DFT results

Calculations on the etch step (*O)SiF3 + HF(g) → *OH + SiF4(g) (HF breaking the last Si-O back bond, with a neighbouring group of the surface as the proton's relay; once the site has reacted with 1 HF) on a-SiO₂ with 4.1 OH/nm² (at a site where one Si atom starts bonded to F at 1.56, F at 1.57, F at 1.57, O at 1.59 Å, 1.45 nm² cell) with ωB97M-V//r2SCAN+rVV10 (remark: r2SCAN+rVV10 missed its lab check on barriers; a higher saddle may lie on the way; a lower path may exist; one patch of a glass that a learned potential made; one site of one small amorphous model; the saddle covers only a later part of the step; the saddle covers only part of the step; the surface is metastable, as it has a lower form) yield a reverse activation barrier relative to the adsorbed products of 2.04 eV.
With r2SCAN+rVV10, we obtain for the etch step (*Ge)SiF3 + HF(g) → *GeH + SiF4(g) (HF breaking the last Si-Ge back bond; once the site has reacted with 2 F2; Ge in place of two of the site's Si neighbours) on Si(100)-(2×1), with one F on each dimer atom (1.18 nm² cell) (remark: this method missed its lab check on barriers; a barrierless path may exist; a higher saddle may lie on the way; a lower path may exist; other bonds change too; the saddle covers only a later part of the step; the saddle covers only part of the step) a reverse activation barrier relative to the adsorbed products of 1.92 eV.